First-principles data

orthorhombic Pt2GeBi (Pbcm), (100) slab, 7.8 Å thick film by r2SCAN+SOC → electron work function 4.18 eV
Ni4CuSe8 (F-43m), (001) surface, 4.9 Å film by r²SCAN → electron work function 5.47 eV
orthorhombic FePd5Cu6 (Immm), (001) slab, 11.5 Å thick film by GAM → electron work function 4.66 eV
pyrite-type GeN2 (Pa-3), (110) surface, 9.9 Å film by LDA → electron work function 5.29 eV
Sc3NiAl3Si2, (10-10) film, roughly 11 angstroms thick, using the ordered phase's crystallographic axes, outermost scandium atoms replaced by titanium by WC → electron work function 3.65 eV
Ti3Ru2Pt (P4/mmm), (110) surface, 4.4 Å film by r2SCAN+SOC → electron work function 4.27 eV
tetragonal Ti4IrRh (P4/mmm), (110) slab, 8.6 Å thick film by r2SCAN+SOC → electron work function 4.20 eV
W4Pt5Cu (P4/mmm), (101) surface, 10.8 Å film by r²SCAN → electron work function 4.80 eV